DFT results

Calculations on an O vacancy with added NH near the interface of amorphous SiO2 on amorphous InGaZnO4 (3.3 Å into the amorphous InGaZnO4 from interface 1) with TASK (remark: one site in one model; a metastable level in HSE06; the passivant doesn't stay bonded at the defect; includes a wider rearrangement of the stack; an unsure charge correction; its depth differs with its charge; the same calculation in HSE06 missed its lab check) yield a +4/+3 CTL referenced to the VBM of amorphous InGaZnO4 of 1.09 eV.
Calculations on an O vacancy with added N near the interface of amorphous Al2O3 on amorphous InGaZnO4 (2.0 Å into the amorphous Al2O3 from interface 2) with r2SCAN meta-GGA (remark: one site in one model; the glass itself may hold the carrier; the same calculation in HSE06 missed its lab check) yield a +1/0 CTL referenced to the VBM of amorphous InGaZnO4 of 0.92 eV.
With HSE06 hybrid DFT, we obtain for an O vacancy with added S near the interface of amorphous HfO2 on amorphous InGaZnO4 (0.0 Å into the amorphous HfO2 from interface 1) (remark: one site in one model; the glass itself may hold the carrier; includes a wider rearrangement of the stack; this method missed its lab check) a +4/+2 CTL referenced to the VBM of amorphous InGaZnO4 of 2.37 eV.